Simulation summary

DD-RSH-CAM predicts that a Ta-on-Ca substitution in alpha-CaF₂ (remark: this charge state isn't settled) has a nearest-neighbour Ta–F distance, charge state +3 of 1.97 Å, a distance of the Ta atom from the lattice site, charge +3 of 0.04 Å, a nearest-neighbour Ta–F distance, charge state +2 of 2.05 Å, a distance of the Ta atom from the lattice site, charge +2 of 0.01 Å, a nearest-neighbour Ta–F distance, charge state +1 of 2.19 Å and a distance of the Ta atom from the lattice site, charge +1 of 0.00 Å.